compound	symmetry	functional	volume [Å³/atom]
Sc4CS3	Cmmm	r²SCAN	17
AlSeBr	Pca21	r2SCAN+rVV10	28
YbNi2GeP	I4mm	r²SCAN	15
intermetallic RaSr3	Pm-3m	GGA-PBEsol	56
calcium magnesium gallium nitride (CaMg2GaN3)	P63/mmc	r²SCAN	13
intermetallic Lu2CdZn	Fm-3m	r²SCAN	23
SrZnAs2	P21/m	r2SCAN+rVV10	23
hafnium zirconium selenide (HfZrSe6)	Pm	HSE06+D3	22
CsBr3F	P4/mmm	optB86b-vdW	35
La2C2I	C2/c	r2SCAN+rVV10	24
BaAc2Te3S3	Pmmn	r2SCAN+rVV10	30
iridium platinum boride (IrPt2B3)	P-6m2	r²SCAN	11